Simulation summary

At the RPBE level, an O vacancy near the interface of amorphous SiO2 on monolayer MoS2 (2.5 Å into the amorphous SiO2 from interface 1, total charge 0, reaction: Si-Si + HCl → Si-Cl + H-Si) (remark: one path at one site in one model; not checked against measurements) shows a relative energy of the initial state (zero: separated neutral site and HCl gas molecule) of 0.02 eV, a transition-state energy relative to the isolated neutral site and gas-phase HCl of 1.13 eV and a ΔE$_{FS}$ vs. neutral site + HCl(g) of -1.60 eV.